Computed values

Crystal, Space group, Theory, Result
CsNa2Y2(BO3)(PO4)2, #63, DFT-r2SCAN, first-neighbor distance r(B–O) 1.37 Å; first-neighbor distance r(P–O) 1.54 Å; first-neighbor distance r(Y–O) 2.25 Å; first-neighbor distance r(Na–O) 2.32 Å; first-neighbor distance r(Cs–O) 3.28 Å
LiAcO2, #63, DFT-r2SCAN, Vzz(Li) -0.024 ×10²¹ V/m²; η of the EFG at Li 0.61; unsigned quadrupole coupling constant (QCC) of Li 0.023 MHz; Li NQR frequency ν_NQR (highest line) 0.012 MHz; Vzz(Ac) -17.2 ×10²¹ V/m²; η of the EFG at Ac 0.77
LaGaF, #166, r2SCAN shifted to the HSE06 gap, computed absorption threshold measured from the band-gap energy 0.77 eV; photon energy at which the direct absorption coefficient reaches 10 μm⁻¹ 1.36 eV; direct optical absorption coefficient α at λ = 589 nm 61 per μm; limiting efficiency of a 0.5-micrometre-thick solar cell based on the direct absorption spectrum 7.9 %
ZnNiMnO(PO4)2, #62, r2SCAN+U, Ni magnetic moment -1.68 Bohr magnetons; Mn magnetic moment 2.33 Bohr magnetons
Cu5Au4, I4/mmm, DFT-r2SCAN, real part of the relative permittivity at 633 nm -9.8; ε2 at 633 nm 8.6
LaTiSbO6, P312, DFT-r2SCAN, Sb 5s PDOS per atom integrated over occupied states 0.7; mean energy of the filled antimony 5s states measured from the valence band edge -6.98 eV; Sb 5p PDOS per atom integrated over occupied states 1.0; mean energy of the filled antimony 5p states measured from the valence band edge -4.01 eV; O 2p PDOS per atom integrated over occupied states 4.9; mean energy of the filled oxygen 2p states measured from the valence band edge -1.70 eV
RbMgUCl6, #163, r2SCAN+U shifted to the HSE06 gap, long-wavelength index of refraction 1.65; high-frequency dielectric constant 2.72; n at 589 nm 1.68; long-wavelength refractive-index anisotropy 0.029; birefringence at 589 nm 0.035; Abbe number 22
BaCaGa4, Immm, DFT-r2SCAN, DOS at EF 0.42 per eV per atom